Simulation summary

Calculations on a surface Mo atom (bonded to H and 10 Mo; level with the adsorbate-free surface's top heavy atom; one of 4 alike) beside reacted SiH3(NMe2) (split into C2H6NSi (on Mo) and 3 × H (on Mo)) on bare Mo(110) (coverage 0.89 per nm²) with RPBE ΔSCF on r²SCAN+rVV10 geometries (remark: its lab check passed, but had no case like this; other products may be lower) yield a Mo 3d5/2 core-level binding energy (CLBE, Fermi-level reference, aligned to one measured peak) of 227.71 eV and a Mo 3d5/2 chemical shift referenced to the substrate's own Mo 3d5/2 line of -0.19 eV.